{"formula": "LaPdSn3", "sg": "Cmmm, No. 65", "xc": "r²SCAN", "unscreened plasma energy of free electrons [eV]": 3.75, "least unscreened plasma energy over polarisations [eV]": 2.08, "lowest plasmon [eV]": 12.65, "sunlight absorbed by an opaque piece [%]": 43, "daylight through a 10 nm film [%]": 24, "width of hyperbolic range [eV]": 0.00}
{"formula": "Mg2NiGa", "sg": "P63/mmc, No. 194", "xc": "r²SCAN", "unscreened plasma energy of free electrons [eV]": 5.34, "least unscreened plasma energy over polarisations [eV]": 2.54, "lowest plasmon [eV]": 13.83, "plasmonic quality −ε1/ε2 at 633 nm": 0.17, "sunlight absorbed by an opaque piece [%]": 38, "daylight through a 10 nm film [%]": 24}
{"formula": "PrPt", "sg": "Cmcm, No. 63", "xc": "r²SCAN", "unscreened plasma energy of free electrons [eV]": 5.26, "least unscreened plasma energy over polarisations [eV]": 4.22, "lowest plasmon [eV]": 11.93, "sunlight absorbed by an opaque piece [%]": 46, "daylight through a 10 nm film [%]": 27, "width of hyperbolic range [eV]": 0.00}
{"formula": "Na2HgIn3", "sg": "Pmm2, No. 25", "xc": "r²SCAN", "unscreened plasma energy of free electrons [eV]": 5.46, "least unscreened plasma energy over polarisations [eV]": 3.61, "lowest plasmon [eV]": 4.22, "width of clear window above plasmon [eV]": 0.00, "plasmonic quality −ε1/ε2 at 633 nm": 0.66, "sunlight absorbed by an opaque piece [%]": 27}
{"formula": "BaSr2Pt", "sg": "Cmcm, No. 63", "xc": "r²SCAN+rVV10", "unscreened plasma energy of free electrons [eV]": 2.01, "least unscreened plasma energy over polarisations [eV]": 1.93, "lowest plasmon [eV]": 7.72, "plasmonic quality −ε1/ε2 at 633 nm": 0.51, "sunlight absorbed by an opaque piece [%]": 45, "daylight through a 10 nm film [%]": 49}
{"formula": "RhIr", "sg": "P4/mmm, No. 123", "xc": "r²SCAN", "unscreened plasma energy of free electrons [eV]": 9.98, "least unscreened plasma energy over polarisations [eV]": 9.85, "plasmonic quality −ε1/ε2 at 633 nm": 0.81, "sunlight absorbed by an opaque piece [%]": 18, "daylight through a 10 nm film [%]": 8, "width of hyperbolic range [eV]": 0.00}
{"formula": "CoNi2Ga4", "sg": "I4/mmm", "xc": "r²SCAN", "unscreened plasma energy of free electrons [eV]": 6.22, "least unscreened plasma energy over polarisations [eV]": 5.95, "lowest plasmon [eV]": 15.36, "sunlight absorbed by an opaque piece [%]": 41, "daylight through a 10 nm film [%]": 31, "width of hyperbolic range [eV]": 0.00}
{"formula": "CeNiZn", "sg": "P-62m", "xc": "r²SCAN", "unscreened plasma energy of free electrons [eV]": 2.78, "least unscreened plasma energy over polarisations [eV]": 2.34, "lowest plasmon [eV]": 13.10, "plasmonic quality −ε1/ε2 at 633 nm": 0.14, "sunlight absorbed by an opaque piece [%]": 39, "daylight through a 10 nm film [%]": 23}
{"formula": "Zr3Rh4", "sg": "R-3, No. 148", "xc": "r²SCAN", "unscreened plasma energy of free electrons [eV]": 2.53, "least unscreened plasma energy over polarisations [eV]": 2.47, "lowest plasmon [eV]": 11.12, "sunlight absorbed by an opaque piece [%]": 43, "daylight through a 10 nm film [%]": 21, "width of hyperbolic range [eV]": 0.00}
{"formula": "TiPd6Ag", "sg": "P4/mmm", "xc": "r²SCAN", "unscreened plasma energy of free electrons [eV]": 4.69, "least unscreened plasma energy over polarisations [eV]": 3.98, "lowest plasmon [eV]": 8.33, "plasmonic quality −ε1/ε2 at 633 nm": 0.19, "sunlight absorbed by an opaque piece [%]": 35, "daylight through a 10 nm film [%]": 13}
{"formula": "SrCa3Au4", "sg": "P4/mmm", "xc": "r²SCAN", "unscreened plasma energy of free electrons [eV]": 6.10, "lowest plasmon [eV]": 10.75, "plasmonic quality −ε1/ε2 at 633 nm": 1.1, "sunlight absorbed by an opaque piece [%]": 33, "daylight through a 10 nm film [%]": 61, "width of hyperbolic range [eV]": 0.00}
{"formula": "ZrTiPdCu", "sg": "P4mm", "xc": "r²SCAN", "unscreened plasma energy of free electrons [eV]": 4.17, "lowest plasmon [eV]": 11.98, "sunlight absorbed by an opaque piece [%]": 40, "daylight through a 10 nm film [%]": 17, "width of hyperbolic range [eV]": 0.00, "mean interband ε2 from 800 to 2500 nm": 37}
{"formula": "BaHg4", "sg": "I4/mmm", "xc": "r²SCAN", "unscreened plasma energy of free electrons [eV]": 4.05, "least unscreened plasma energy over polarisations [eV]": 3.67, "lowest plasmon [eV]": 6.63, "plasmonic quality −ε1/ε2 at 633 nm": 0.49, "sunlight absorbed by an opaque piece [%]": 36, "daylight through a 10 nm film [%]": 25}
{"formula": "CaCu2Ga5", "sg": "Immm, No. 71", "xc": "r²SCAN", "unscreened plasma energy of free electrons [eV]": 5.66, "least unscreened plasma energy over polarisations [eV]": 4.92, "lowest plasmon [eV]": 13.81, "plasmonic quality −ε1/ε2 at 633 nm": 0.26, "sunlight absorbed by an opaque piece [%]": 31, "daylight through a 10 nm film [%]": 12}
{"formula": "MoNiRu", "sg": "P21/m, No. 11", "xc": "r²SCAN", "unscreened plasma energy of free electrons [eV]": 4.13, "least unscreened plasma energy over polarisations [eV]": 3.67, "lowest plasmon [eV]": 11.94, "sunlight absorbed by an opaque piece [%]": 33, "daylight through a 10 nm film [%]": 10, "width of hyperbolic range [eV]": 0.00}
{"formula": "ScAu2Zn2Ga", "sg": "P-3m1, No. 164", "xc": "r²SCAN", "unscreened plasma energy of free electrons [eV]": 5.40, "least unscreened plasma energy over polarisations [eV]": 5.29, "lowest plasmon [eV]": 12.65, "plasmonic quality −ε1/ε2 at 633 nm": 0.60, "sunlight absorbed by an opaque piece [%]": 29, "daylight through a 10 nm film [%]": 23}
{"formula": "CaHfPd2", "sg": "P4/mmm, No. 123", "xc": "r²SCAN", "unscreened plasma energy of free electrons [eV]": 4.91, "least unscreened plasma energy over polarisations [eV]": 4.36, "lowest plasmon [eV]": 11.31, "plasmonic quality −ε1/ε2 at 633 nm": 0.71, "sunlight absorbed by an opaque piece [%]": 39, "daylight through a 10 nm film [%]": 47}
{"formula": "NiRuP", "sg": "F-43m, No. 216", "xc": "r²SCAN", "unscreened plasma energy of free electrons [eV]": 6.22, "lowest plasmon [eV]": 22.27, "plasmonic quality −ε1/ε2 at 633 nm": 0.31, "sunlight absorbed by an opaque piece [%]": 38, "daylight through a 10 nm film [%]": 29, "mean interband ε2 from 800 to 2500 nm": 26}
{"formula": "V2CoRh3", "sg": "Cmmm, No. 65", "xc": "r²SCAN", "unscreened plasma energy of free electrons [eV]": 4.55, "least unscreened plasma energy over polarisations [eV]": 4.22, "lowest plasmon [eV]": 10.25, "plasmonic quality −ε1/ε2 at 633 nm": 0.13, "sunlight absorbed by an opaque piece [%]": 32, "daylight through a 10 nm film [%]": 9}
{"formula": "Y6Ir5Ag", "sg": "Immm, No. 71", "xc": "r²SCAN", "unscreened plasma energy of free electrons [eV]": 4.23, "least unscreened plasma energy over polarisations [eV]": 3.53, "lowest plasmon [eV]": 10.76, "plasmonic quality −ε1/ε2 at 633 nm": 0.57, "sunlight absorbed by an opaque piece [%]": 38, "daylight through a 10 nm film [%]": 44}
{"formula": "In6SnBi", "sg": "P4/mmm", "xc": "r²SCAN", "unscreened plasma energy of free electrons [eV]": 7.96, "least unscreened plasma energy over polarisations [eV]": 7.83, "lowest plasmon [eV]": 11.31, "plasmonic quality −ε1/ε2 at 633 nm": 1.6, "sunlight absorbed by an opaque piece [%]": 14, "daylight through a 10 nm film [%]": 14}
{"formula": "Ba2Ag3Zn4Sn", "sg": "P-4m2, No. 115", "xc": "r²SCAN", "unscreened plasma energy of free electrons [eV]": 3.55, "least unscreened plasma energy over polarisations [eV]": 2.52, "lowest plasmon [eV]": 9.61, "plasmonic quality −ε1/ε2 at 633 nm": 0.65, "sunlight absorbed by an opaque piece [%]": 33, "daylight through a 10 nm film [%]": 26}
{"formula": "monoclinic NbTe2", "sg": "C2/m", "xc": "r²SCAN+rVV10", "unscreened plasma energy of free electrons [eV]": 2.10, "least unscreened plasma energy over polarisations [eV]": 1.21, "lowest plasmon [eV]": 19.30, "sunlight absorbed by an opaque piece [%]": 55, "daylight through a 10 nm film [%]": 35, "width of hyperbolic range [eV]": 0.00}
{"formula": "Ba3PdIn3Sn2", "sg": "P-62m", "xc": "r²SCAN", "unscreened plasma energy of free electrons [eV]": 2.90, "least unscreened plasma energy over polarisations [eV]": 2.62, "lowest plasmon [eV]": 10.49, "plasmonic quality −ε1/ε2 at 633 nm": 0.22, "sunlight absorbed by an opaque piece [%]": 45, "daylight through a 10 nm film [%]": 27}
{"formula": "Y2CuAl", "sg": "Amm2", "xc": "r²SCAN", "unscreened plasma energy of free electrons [eV]": 3.24, "least unscreened plasma energy over polarisations [eV]": 2.45, "lowest plasmon [eV]": 13.06, "plasmonic quality −ε1/ε2 at 633 nm": 0.55, "sunlight absorbed by an opaque piece [%]": 42, "daylight through a 10 nm film [%]": 41}
{"formula": "SrNiPtGa2", "sg": "P4/nmm", "xc": "r²SCAN", "unscreened plasma energy of free electrons [eV]": 4.76, "least unscreened plasma energy over polarisations [eV]": 3.26, "lowest plasmon [eV]": 12.95, "plasmonic quality −ε1/ε2 at 633 nm": 0.67, "sunlight absorbed by an opaque piece [%]": 34, "daylight through a 10 nm film [%]": 32}
{"formula": "Ta4NiP", "sg": "P4/mcc, No. 124", "xc": "r²SCAN", "unscreened plasma energy of free electrons [eV]": 3.18, "least unscreened plasma energy over polarisations [eV]": 2.64, "lowest plasmon [eV]": 21.09, "sunlight absorbed by an opaque piece [%]": 41, "daylight through a 10 nm film [%]": 16, "width of hyperbolic range [eV]": 0.00}
{"formula": "Ti2NbMn", "sg": "P4/mmm, No. 123", "xc": "r²SCAN", "unscreened plasma energy of free electrons [eV]": 5.01, "least unscreened plasma energy over polarisations [eV]": 3.73, "lowest plasmon [eV]": 10.18, "sunlight absorbed by an opaque piece [%]": 39, "daylight through a 10 nm film [%]": 15, "width of hyperbolic range [eV]": 0.00}
{"formula": "TiFe6Ge", "sg": "P4/mmm, No. 123", "xc": "r²SCAN", "unscreened plasma energy of free electrons [eV]": 4.02, "least unscreened plasma energy over polarisations [eV]": 3.38, "lowest plasmon [eV]": 16.78, "plasmonic quality −ε1/ε2 at 633 nm": 0.00, "sunlight absorbed by an opaque piece [%]": 41, "daylight through a 10 nm film [%]": 23}
{"formula": "Ca2CuAl2", "sg": "Immm, No. 71", "xc": "r²SCAN", "unscreened plasma energy of free electrons [eV]": 4.03, "least unscreened plasma energy over polarisations [eV]": 2.79, "lowest plasmon [eV]": 11.97, "plasmonic quality −ε1/ε2 at 633 nm": 0.65, "sunlight absorbed by an opaque piece [%]": 39, "daylight through a 10 nm film [%]": 37}
{"formula": "WMoSn", "sg": "I4/mmm", "xc": "r²SCAN", "unscreened plasma energy of free electrons [eV]": 3.12, "least unscreened plasma energy over polarisations [eV]": 1.09, "lowest plasmon [eV]": 16.63, "sunlight absorbed by an opaque piece [%]": 45, "daylight through a 10 nm film [%]": 11, "width of hyperbolic range [eV]": 0.21}
{"formula": "UNiGa", "sg": "P-62m, No. 189", "xc": "r²SCAN", "unscreened plasma energy of free electrons [eV]": 1.60, "least unscreened plasma energy over polarisations [eV]": 1.33, "lowest plasmon [eV]": 14.97, "sunlight absorbed by an opaque piece [%]": 42, "daylight through a 10 nm film [%]": 19, "width of hyperbolic range [eV]": 0.00}